WC predicts that a sheet of Bi2Sb2Se3S3 in Cm (2 layers) (remark: doubtful) has an EA of 5.38 eV.
r2SCAN predicts that a slab model of the (001) surface of SnBi (thickness ≈ 10 Å, Zn substituted for the outermost Sn) has a work function of 4.03 eV.